DFT results

- Ti<sub>6</sub>InSn (P2<sub>1</sub>/m), (2+2) SL: MACE-MPA-0 (machine-learned potential) volume 18.1 Å³/atom
- Zn<sub>2</sub>SnPbPBi<sub>2</sub>Sb (P1), (1+1) SL: PET-OMat-S (machine-learned potential) bulk modulus 38 GPa
- ordered In<sub>0.5</sub>Ga<sub>0.5</sub>Se, freestanding sheet, bilayer, one layer rotated by 180°, Se at the hollow site: HSE06+D3(BJ) (remark: doubtful) electron affinity 3.95 eV
- VNiSi (P6<sub>3</sub>/mmc): GGA-PBEsol energy of formation -0.56 eV/atom
- GdCu<sub>2</sub> (Imma): GGA-PBEsol density of states within about 0.4 eV of the Fermi level 0.820 states/eV per atom, spin polarisation near the Fermi level -19.12 %, largest spin moment on one atom 7.025 μB
- Ba<sub>2</sub>CPNBr<sub>2</sub> (Cm): PET-OMat-S (machine-learned potential) volume 31.6 Å³/atom
- chalcopyrite-type zinc silicon phosphide: DD-r2SCANH computed band gap 2.03 eV; vs expt.: band gap = 2.07 eV (chalcopyrite, pseudodirect)
- Ag<sub>2</sub>ScAlO<sub>4</sub> (P2/m), (3+3) SL: GGA-PBEsol mean electron mass 0.53 m_e
- BaLu2O2 (I4/mmm): SOGGA energy of formation -2.26 eV/atom
- CoVSe3 (P21/m): WC computed band gap 0.00 eV
- Ti<sub>2</sub>Pb (Cmcm): GGA-PBEsol energy of formation -0.13 eV/atom
- Sc<sub>2</sub>AgMg (Cmcm): r²SCAN volume 21.4 Å³/atom
- SrMg<sub>2</sub>Au (Cmcm): PET-MAD-S 1.6 (machine-learned potential) shear modulus (Hill average) 19.63 GPa, Young's modulus (Hill average) 50.26 GPa, Poisson's ratio (Hill average) 0.280, longitudinal speed of sound in a polycrystal 3.486 km/s, transverse speed of sound in a polycrystal 1.927 km/s, elastic Debye temperature 215.3 K
- TaNi<sub>3</sub>AlGa (Pmmm), (1+1) SL: PET-OMat-S (machine-learned potential) volume 12.8 Å³/atom
- Zr<sub>2</sub>Ti<sub>2</sub>Mn<sub>3</sub>Rh (P4mm), (2+2) SL: LAK (remark: doubtful) density of states within about 0.4 eV of the Fermi level 0.801 states/eV per atom, spin polarisation near the Fermi level -35.53 %, largest spin moment on one atom 3.645 μB
- ordered Al<sub>0.5</sub>In<sub>0.5</sub>Se (Pmmm), (3+3) SL: MACE-MPA-0 (machine-learned potential) volume 24.2 Å³/atom